Computed values

Q: What does PBEsol ΔSCF on r2SCAN+rVV10 geometries give for a surface Zr atom (bonded to 6 O, and to O of the adsorbate; 0.8 Å below the adsorbate-free surface's top heavy atom) beside adsorbed atomic O on pristine monoclinic ZrO$_2$($\bar{1}$11) (0.75 nm⁻² coverage) (remark: its lab check passed, but had no case like this; its calibration, in a metal, may not carry over; less sure for a transition metal in a compound)?
A: The core-level Zr 3d5/2 binding energy (from the vacuum level of the adsorbate-free surface, calibrated to one measured line) is 186.32 eV.

Q: What does HSE06 ΔSCF on r2SCAN+rVV10 geometries give for a Zr atom (bonded to 4 Cl, and to 3 O of the surface) of intact adsorbed ZrCl4 on OH-terminated AlN(0001) with H$_2$O replacing OH on one in four of the top Al atoms (1.00 nm⁻² coverage) (remark: its lab check passed, but had no case like this; the slab has an unscreened polarization field; the surface is metastable, as it has a lower form; partly dissociated, with a bond stretched by over 18%; the slab's own field lowers the top's lines by roughly 0.55 eV against the substrate's; its calibration, in a metal, may not carry over; a bond of the surface opens; less sure for a transition metal in a compound)?
A: The core-level Zr 3d5/2 binding energy (from the vacuum level of the adsorbate-free surface, calibrated to one measured line) is 187.18 eV.

Task: estimate the r2SCAN ΔSCF on r2SCAN+rVV10 geometries result for a Zr atom (bonded to H, 3 N and C, and to 2 Ru of the surface) of intact adsorbed ZrCp(NMe2)3 on bare Ru(0001) (coverage 0.99 per nm²) (remark: its lab check passed, but had no case like this; partly dissociated, with a bond stretched by over 18%; its calibration, in a metal, may not carry over; less sure for a transition metal in a compound).
Answer: core-level Zr 3d5/2 binding energy (from the Fermi level, calibrated to one measured line) 179.94 eV